DFT results

| Crystal | Space group | Case | Theory | Remark | Highest-frequency Γ mode without LO–TO splitting [cm-1] |
|---|---|---|---|---|---|
| Sn2NbTe2 | I4/mmm | - | optB88-vdW | without LO-TO splitting | 150 |
| ScZr3 | P4/mmm | - | HSE12 | without LO-TO splitting | 169 |
| L21 TiCo2Al | - | uniaxial strain ∥ [110]: +2% | PBEsol | without LO-TO splitting | 356 |
| ordered Si0.5Ge0.5O2 | P1 | (100)-plane biaxial strain: +1% | r²SCAN | without LO-TO splitting | 1117 |